Calculated properties

Within LDA, ZnCuTi₂ (I4/mmm) is found to have a N(E) within ~0.2 eV of EF of 1.190 states/eV per atom and an average electron speed at the Fermi level of 3.436 10⁵ m/s. Ca2TaO4 (I4/mmm) (at 2 GPa) was studied in r²SCAN, where its N(E) within ~0.2 eV of EF equals 0.344 states/eV per atom.